Compound; Symmetry; Case; Functional; Remark; Surface energy per unit area [J/m²]
BaSrCl4; R-3m; (11-20) surface, 10.0 Å film; PBEsol; -; 0.27
KAuTe2; P4/mbm; (100) surface, 12.1 Å film; SCAN+rVV10; doubtful: it includes the strain energy of another functional's geometry; 0.24
ZrTa2C3; C2/c; (010) surface, 14.3 Å film; PBEsol; -; 3.40
Zr₃NbN₄; R-3m, no. 166; (11-20)-oriented surface, 8.0 Å thick; HISS; doubtful: it includes the strain energy of another functional's geometry; 2.91
BaPdIn; C2/m, no. 12; (001)-oriented surface, 11.4 Å thick; r2SCAN+rVV10; -; 0.58
Sc2RuAl3; P63/mmc; (10-10) surface, 13.7 Å film; r2SCAN; -; 1.50
TiPtPdAu; I-4m2; (100) surface, 5.9 Å film; PET-OMat-S (machine-learned potential); -; 1.80
Ti2Mo3; R-3m; (11-20) surface, 11.0 Å film; r2SCAN+SOC; -; 2.52
BaAu2BiSb; P4/nmm; (100) surface, 4.9 Å film; r2SCAN; -; 0.50
Sc₃Pd₂Zn₃; P-62m, no. 189; (10-10)-oriented surface, 17.9 Å thick; HISS+SOC; doubtful: it includes the strain energy of another functional's geometry; 1.66
Hf3Si2; P4/mbm; (101) surface, 4.8 Å film; CHGNet 0.3.0 (machine-learned potential); -; 1.67
Zr₂Ag₃; P4/nmm, no. 129; (100)-oriented surface, 7.0 Å thick; HSE06; doubtful: it includes the strain energy of another functional's geometry; 1.68
SrZrO₃; C2/c, no. 15; (110)-oriented surface, 11.1 Å thick; SevenNet-l3i5 (machine-learned potential); -; 1.27
Ca2SiO4; C2/c; (010) surface, 11.0 Å film; r2SCAN+D3(BJ); -; 0.89
Sc₅Ir₄Ga; P4/mmm, no. 123; (110)-oriented surface, 6.8 Å thick; LDA; doubtful: it includes the strain energy of another functional's geometry; 2.10
Ir₃Co₄; I4/mmm, no. 139; (001)-oriented surface, 12.2 Å thick; r2SCAN; -; 2.91